First-principles data

detailed balance with unit sticking on optB88-vdW//rev-vdW-DF2 gives MoH2Cp2 adsorbed on Si-terminated tetragonal MoSi2(112) (remark: the same calculation in rev-vdW-DF2 missed its lab check on binding energies; some starts fell apart, so it may be short-lived) a log10 k_des (s⁻¹) at 200 °C of 3.2, a log10 k_des (s⁻¹) at 300 °C of 5.6 and a log10 k_des (s⁻¹) at 400 °C of 7.3.
detailed balance with unit sticking on rev-vdW-DF2 predicts that cyclo[CH(SiCl₃)CHCHCHCH] adsorbate on the Ni-terminated δ-Ni₂Si(100) facet (axes b < a < c) (remark: this method missed its lab check on binding energies) has a log10 k_des (s⁻¹) at 200 °C of -4.0, a log10 k_des (s⁻¹) at 300 °C of 0.0 and a log10 k_des (s⁻¹) at 400 °C of 2.7.
detailed balance with unit sticking on optB88-vdW//rev-vdW-DF2 gives Hacac/Mo(321) (Hacac: acetylacetone (enol)) (remark: the same calculation in rev-vdW-DF2 missed its lab check on binding energies) a log10 k_des (s⁻¹) at 200 °C of -11.8, a log10 k_des (s⁻¹) at 300 °C of -6.5 and a log10 k_des (s⁻¹) at 400 °C of -2.8.
detailed balance with unit sticking on optB88-vdW//rev-vdW-DF2 predicts that CH₃OH on the mixed nitrogen/titanium-terminated TiN (100) surface (remark: the same calculation in rev-vdW-DF2 missed its lab check on binding energies) has a log10 k_des (s⁻¹) at 200 °C of 8.6, a log10 k_des (s⁻¹) at 300 °C of 9.8 and a log10 k_des (s⁻¹) at 400 °C of 10.7.
detailed balance with unit sticking on optB88-vdW//rev-vdW-DF2 gives CH₃Cl on the mixed aluminum/rhodium-terminated RhAl (110) surface (remark: the same calculation in rev-vdW-DF2 missed its lab check on binding energies) a log10 k_des (s⁻¹) at 200 °C of 10.5, a log10 k_des (s⁻¹) at 300 °C of 11.2 and a log10 k_des (s⁻¹) at 400 °C of 11.6.
detailed balance with unit sticking on r²SCAN+rVV10//rev-vdW-DF2 gives atomic Cl adsorbed on Si-terminated NbSi2(10-12) (remark: the same calculation in rev-vdW-DF2 missed its lab check on binding energies) a log10 k_des (s⁻¹) at 200 °C of -25.7, a log10 k_des (s⁻¹) at 300 °C of -18.7 and a log10 k_des (s⁻¹) at 400 °C of -13.8.
detailed balance with unit sticking on optB88-vdW//rev-vdW-DF2 predicts that AlBr₂I on the mixed aluminum/scandium-terminated Al₃Sc (111) surface (remark: the same calculation in rev-vdW-DF2 missed its lab check on binding energies; some starts fell apart, so it may be short-lived) has a log10 k_des (s⁻¹) at 200 °C of -6.6, a log10 k_des (s⁻¹) at 300 °C of -2.6 and a log10 k_des (s⁻¹) at 400 °C of 0.3.
detailed balance with unit sticking on optB88-vdW//rev-vdW-DF2 predicts that SiCl₃OC(CH₃)(CHC(CH₃)(O)) on NiSi(111), mixed Ni/Si termination (remark: the same calculation in rev-vdW-DF2 missed its lab check on binding energies; a lower, chelated state may have been missed) has a log10 k_des (s⁻¹) at 200 °C of -4.7, a log10 k_des (s⁻¹) at 300 °C of -0.5 and a log10 k_des (s⁻¹) at 400 °C of 2.4.
detailed balance with unit sticking on rev-vdW-DF2 gives MeCpH adsorbed on Rh(111) (MeCpH: 1-methylcyclopentadiene) (remark: this method missed its lab check on binding energies) a log10 k_des (s⁻¹) at 200 °C of -6.4, a log10 k_des (s⁻¹) at 300 °C of -2.1 and a log10 k_des (s⁻¹) at 400 °C of 1.0.
detailed balance with unit sticking on r²SCAN+rVV10//rev-vdW-DF2 predicts that the O₂ adsorbate on the Si termination of HfSi(210) (axis convention b < c < a) (remark: the same calculation in rev-vdW-DF2 missed its lab check on binding energies; some starts fell apart, so it may be short-lived) has a log10 k_des (s⁻¹) at 200 °C of -12.6, a log10 k_des (s⁻¹) at 300 °C of -7.6 and a log10 k_des (s⁻¹) at 400 °C of -4.2.
detailed balance with unit sticking on r²SCAN+rVV10//rev-vdW-DF2 predicts that the SiH₃N(C(CH₃)(NCH₃))(CH₃) adsorbate on the Cu(111) slab (remark: the same calculation in rev-vdW-DF2 missed its lab check on binding energies; some starts fell apart, so it may be short-lived) has a log10 k_des (s⁻¹) at 200 °C of 3.8, a log10 k_des (s⁻¹) at 300 °C of 6.5 and a log10 k_des (s⁻¹) at 400 °C of 8.4.
detailed balance with unit sticking on rev-vdW-DF2 predicts that SiHF₃ adsorbed on the (111) facet of CoSi₂ with Si as the terminating layer (remark: this method missed its lab check on binding energies) has a log10 k_des (s⁻¹) at 200 °C of 13.5, a log10 k_des (s⁻¹) at 300 °C of 13.7 and a log10 k_des (s⁻¹) at 400 °C of 13.7.